Calculated properties

At the PBEsol ΔSCF on r2SCAN+rVV10 geometries level, a C atom (in C10H14IrO4; bonded to O and 2 C; C-O 1.28 Å, C-C 1.40 to 1.50 Å; one of 2 alike) of the adsorbed product of the step O-H* + Ir(acac)3 → O-Ir(acac)2* + Hacac on hydroxylated α-Al₂O₃ (0001) facet with bridge-bonded OH at a surface concentration of 15.3/nm² (areal coverage of 0.73 per square nanometer) (remark: not checked against measurements; the product may have lower forms; less sure, as electrons probably drifted into a level that the hole pulls down) shows a core-level C 1s binding-energy shift (relative to C bonded to O and 2 C in gaseous Ir(acac)3) of -0.79 eV.